crystal & system & method & remark & specific resistance of the spin-up channel [fΩ m²] & specific resistance for spin-down electrons [fΩ m²] \\
\hline
manganese-containing Σ = 13 (431)[-111] symmetrical tilt boundary in body-centred cubic Mo & occupying Mo lattice sites, 0.99 solutes per nm² & PBEsol + Landauer transport & the same calculation in r2SCAN missed its lab check on pure metals' clean boundaries; what a magnetic solute adds depends strongly on the functional; the functionals differ on the solute's moment; may not be converged & 1.58 & 1.54 \\
Co-decorated (21-31) twin boundary of hcp-Ru & occupying Ru lattice sites, 3.21 solutes per nm² & PBEsol + Landauer transport & the same calculation in r2SCAN missed its lab check on pure metals' clean boundaries; what a magnetic solute adds depends strongly on the functional; the functionals differ on the solute's moment; may not be converged; its magnetic state is unsure & 1.53 & 1.53 \\